Simulation summary

We ran LDA on BaIr2P2 (barium iridium phosphide) (I4/mmm, No. 139) and found that its DOS near EF (about ±0.2 eV) is 0.519 states/eV per atom. When anti-NiAs-type NNb (ε_biax = -2% in the (0001) plane) is calculated with PBEsol (remark: without LO-TO splitting), the maximum zone-center phonon frequency (no LO-TO splitting) is 683 cm-1.